cubic zirconium niobium nitride (Zr3NbN) [#221] was studied in PET-OMat-S (machine-learned potential), where its cell volume per atom equals 18 Å³/atom.
Within TASK, orthorhombic S (sulfur) [#67] (remark: doubtful) is found to have an average electron effective mass of 0.57 mₑ.
tetragonal W-Ru compound W2Ru [#139] was studied in r²SCAN+rVV10, where its power reflection coefficient at 589 nm equals 58.82 %, its n(589 nm) equals 2.931, its optical constant k at λ = 589 nm equals 3.608, its n(193 nm) equals 1.615 and its optical constant k at λ = 193 nm equals 3.406.
Within PBEsol, a free-standing 2D crystal of BiSb3SeTe5 (+1% in-plane uniaxial strain perpendicular to the shortest lattice vector) (remark: doubtful) is found to have an ionization potential (IP) of 5.0 eV.
Within PBEsol, tetragonal Pd-Pt-Al compound Pd2Pt2Al [#139] (uniaxial strain ∥ [100]: +3%, transverse dimensions constant) is found to have a computed bandgap energy of 0.0 eV.
Within r2SCAN, monoclinic YLaSi2O7 [#5] (C2-ordered, unlike-pair fraction 100%) is found to have a computed bandgap energy of 5.3 eV.
Sr2Pd2TeSeO12 [C2] was studied in PBEsol, where its lowest Γ-point phonon frequency excluding acoustic modes (imaginary reported as negative) equals 62.17 cm⁻¹, its ⟨ε∞⟩ equals 5.023 and its direction-averaged n(0) equals 2.241.
Within mBJ, rhombohedral indium aluminum sulfide (InAlS3) [#161] (biaxial ε∥ = +1%, (0001) plane) is found to have a computed lowest direct band-gap energy E_dir of 2.778 eV.